According to PBEsol ΔSCF on r²SCAN+rVV10 geometries, a Br atom (bonded to B; accepting an H bond from O; one of 3 alike) of intact adsorbed BBr3 on α-cristobalite SiO2(101) with 4.9 single silanols per nm² (coverage 0.61 per nm²) (remark: not checked against measurements) has a core-level Br 3d5/2 binding-energy shift (relative to Br bonded to B in gaseous BBr3) of -1.65 eV. At the HSE06 ΔSCF on r²SCAN+rVV10 geometries level, a Br atom (bonded to Sn; accepting an H bond from O; one of 4 alike) of intact adsorbed SnBr4 on hydroxyl-terminated α-Al₂O₃(0001) at a bridging OH coverage of 15.3 nm⁻² (0.73 nm⁻² coverage) (remark: not checked against measurements; a bond of the surface opens; less sure, as electrons probably drifted into a level that the hole pulls down) shows a core-level Br 3d5/2 binding-energy shift (relative to Br bonded to Sn in gaseous SnBr4) of -2.64 eV. According to HSE06 ΔSCF on r²SCAN+rVV10 geometries, a Br atom (in Br3Hf; bonded to Hf, and to Hf of the surface; one of 2 alike) of reacted HfBr4 (split into Br3Hf (on Hf and O) and Br (on Hf)) on monoclinic HfO₂(1̄11) hydroxylated to 2.3 bridged and 2.3 terminal OH groups/nm² (0.76 nm⁻² coverage) (remark: not checked against measurements; other products may be lower) has a core-level Br 3d5/2 binding-energy shift (relative to Br bonded to Hf in gaseous HfBr4) of -1.97 eV. According to PBEsol ΔSCF on r²SCAN+rVV10 geometries, a Br atom (bonded to 2 Ru and Al of the surface) of reacted HBr (split into Br (on Al and Ru) and H (on Ru)) on bare (110) face of RuAl (1.00 nm⁻² coverage) (remark: not checked against measurements; other products may be lower) has a core-level Br 3d5/2 binding-energy shift (relative to Br bonded to H in gaseous HBr, after adding the adsorbate-free surface's work function) of -3.40 eV.